{"compound": "SnK2As2", "space_group": "Ibam", "method": "r2SCAN+rVV10", "bulk elastic modulus [GPa]": 23}
{"compound": "TaRb3Se4", "space_group": "I-43m", "method": "PBE", "magnetic moment [Bohr magnetons per atom]": 0.0}
{"compound": "NaBF4", "space_group": "P3_121", "measured": "NaBF4 (orthorhombic, Cmcm): density 2.47 g/cm³ (293 K)", "method": "r2SCAN", "mass per unit volume [g/cm^3]": 2.62, "energy above the convex hull of competing phases [meV atom⁻¹]": 17, "E_coh [eV per atom]": 4.96}
{"compound": "MgHf5OsRh4", "space_group": "R3m", "method": "PBE", "magnetic moment [Bohr magnetons per atom]": 0.0}
{"compound": "CoSiO6H6", "space_group": "P1", "method": "r2SCAN+rVV10", "mass per unit volume [g/cm^3]": 3.34, "energy above the convex hull of competing phases [meV atom⁻¹]": 43, "E_coh [eV per atom]": 4.40}
{"compound": "Sn4Cu4Ho3", "space_group": "C2/m", "method": "r2SCAN", "volume per atom [Å³/atom]": 20}
{"compound": "Cs2KTl2F5", "space_group": "P42/m", "method": "r2SCAN", "volume per atom [Å³/atom]": 23}
{"compound": "Nb2SnTe4", "space_group": "P2_1/c", "method": "r2SCAN+rVV10", "magnetic moment [Bohr magnetons per atom]": 0.0}
{"compound": "TlScLi2", "space_group": "Fm-3m", "method": "r2SCAN", "volume per atom [Å³/atom]": 18}
{"compound": "TlLiCl4", "space_group": "C2/m", "method": "r2SCAN+rVV10", "enthalpy of formation [eV per atom]": -1.3}
{"compound": "V3O5", "space_group": "Cc", "measured": "V3O5 (P2/c): formation enthalpy -462 kcal/mol (298 K)", "method": "r2SCAN+U", "enthalpy of formation [eV per atom]": -2.5}
{"compound": "LiCa2GdS4", "space_group": "I4/mmm", "method": "r2SCAN", "maximum magnetic moment on an individual atom [μB]": 6.97, "spontaneous magnetization [T]": 0.00, "ferromagnetic stabilization energy relative to the lowest competing magnetic order [meV per magnetic atom]": -2}
{"compound": "Mn3O5", "space_group": "Cmcm", "method": "r2SCAN+U", "volume per atom [Å³/atom]": 11}
{"compound": "TlSbSe2", "space_group": "R-3m", "method": "r2SCAN", "bulk elastic modulus [GPa]": 42}
{"compound": "Hg2LiCsS3", "space_group": "R3m", "method": "r2SCAN+rVV10", "magnetic moment [Bohr magnetons per atom]": 0.0}
{"compound": "Bi2Ca2Sr", "space_group": "Pnma", "method": "r2SCANh", "magnetic moment [Bohr magnetons per atom]": 0.0}
{"compound": "PdBa2O2Cl2", "space_group": "I4/mmm", "method": "HSE06", "theoretical E_g^dir [eV]": 1.52}
{"compound": "RbOH·3H2O", "space_group": "Cm", "method": "r2SCAN", "magnetic moment [Bohr magnetons per atom]": 0.0}
{"compound": "Na2Mo3S13", "space_group": "Cm", "method": "r2SCAN", "volume per atom [Å³/atom]": 25}
{"compound": "TaBiO4", "space_group": "Cmc2_1", "method": "r2SCANh", "magnetic moment [Bohr magnetons per atom]": 0.0}
{"compound": "Fe3CoO6", "space_group": "R3", "method": "r2SCAN+rVV10", "volume per atom [Å³/atom]": 10}
{"compound": "TeO3", "space_group": "R-3", "method": "r2SCAN+rVV10", "magnetic moment [Bohr magnetons per atom]": 0.0}
{"compound": "Cu6GdNaO8", "space_group": "Pm-3", "method": "r2SCAN", "theoretical energy gap [eV]": 0.2}
{"compound": "TcCuLa2O6", "space_group": "P2_1/c", "method": "r2SCAN", "magnetic moment [Bohr magnetons per atom]": 0.0}
{"compound": "AgTe3", "space_group": "Im-3m", "method": "r2SCAN+rVV10", "mass per unit volume [g/cm^3]": 7.27, "energy above the convex hull of competing phases [meV atom⁻¹]": 11, "E_coh [eV per atom]": 2.69, "electronic DOS g(E_F) [per eV per atom]": 0.61}
{"compound": "PbMg2I6", "space_group": "P-31m", "method": "HSE06+D3", "enthalpy of formation [eV per atom]": -1.0}
{"compound": "HgPbAg4O4", "space_group": "C2", "method": "r2SCAN+rVV10", "magnetic moment [Bohr magnetons per atom]": 0.0}
{"compound": "EuSiF6", "space_group": "R-3", "method": "PBE", "mass per unit volume [g/cm^3]": 3.58, "energy above the convex hull of competing phases [meV atom⁻¹]": -44, "E_coh [eV per atom]": 5.10}
{"compound": "CrKO2", "space_group": "R-3m", "system": "element: Cr", "method": "PBEsol+U+V (U and V by linear response)", "PBEsol+U+V max. site moment [μB]": 2.54}
{"compound": "Rb2AsTe3", "space_group": "P2", "method": "r2SCAN+rVV10", "mass per unit volume [g/cm^3]": 4.44, "E_coh [eV per atom]": 2.70}
{"compound": "Mn5Sb3O16", "space_group": "P-1", "method": "r2SCAN+rVV10", "volume per atom [Å³/atom]": 11}
{"compound": "Ti3VSn2", "space_group": "P-6m2", "method": "r2SCAN", "maximum magnetic moment on an individual atom [μB]": 2.29, "spontaneous magnetization [T]": 0.00, "spin polarization ratio at the Fermi energy (absolute value) [%]": 0.0}